Calculated properties

When the H-decorated V_O near the interface between the (001) face of monoclinic HfO2 and amorphous SiO2 (d = 0.2 Å from interface 1 into m-HfO2) is calculated with r2SCAN meta-GGA (remark: one site in one model; not checked against measurements), the binding energy (positive if bound) relative to interstitial H 3.2 Å into the amorphous SiO2 (Fermi level at the CBM of monoclinic HfO2) is 1.30 eV.